DFT results

HfO2 in Pca21, N on O's site next to Sc on Hf's site, charge +1, at a 3-fold site of O, C1 symmetry
functional: HSE06 at r²SCAN's lattice
N–O bond length at the defect: 1.384 angstrom